NiAs-type manganese monoantimonide | DFT (r2SCAN) | shear modulus: 35 GPa | Young's modulus of elasticity: 86 GPa
monoclinic NaCa3Si2N5 in C2/c, monoclinic | DFT (r2SCAN) | shear modulus: 74 GPa | Young's modulus of elasticity: 181 GPa
A15 Nb3Ga, wavelength: 520, thickness: 10 | DFT (r2SCAN) | b* color value (+ yellow, − blue): 5 | CIELAB chroma: 5 | fraction of incident solar radiation absorbed by a flat surface: 37 % | visible light transmittance of a film 10 nm thick: 18 % | hyperbolic window width ΔE: 0.00 eV | variation of reflectance R with polarisation at 520 nm: 0 points
hexagonal ordered GaTe0.75S0.25 in P63mc, hexagonal | r2SCAN+rVV10 | E_form: -0.45 eV per atom
tetragonal In2GeS(101) surface in P-4m2, tetragonal | r2SCAN+rVV10 | surface energy: 0.71 J/m2
Cd2Zn2Te3S in C2 | strained cells' levels (r2SCAN, without spin-orbit coupling) | conduction-band deformation potential: 5.4 eV
tetragonal Zr3SiO8 in I-42m, tetragonal | hybrid DFT (HSE06) | computed band gap: 5.66 eV
tetragonal manganese iron silicide (Mn2Fe3Si) in I41/amd, tetragonal | DFT (r2SCAN) | middle principal plasma frequency normalised by the highest: 1 | fraction of incident solar radiation absorbed by a flat surface: 39 % | visible light transmittance of a film 200 nm thick: 0.00 % | −ε1/ε2 at 555 nm: 0.21 | reflectance at 555 nm: 61 % | variation of reflectance R with polarisation at 555 nm: 5 points